Computed values

gaseous Zr(NMe2)2, name: bis(dimethylamido)zirconium by ωB97X-D3(BJ) (remark: a ground state's spin is unsure) => Zr–N interatomic distance (central atom to ligand) 2.003 Å, θ_N-Zr-N 124 deg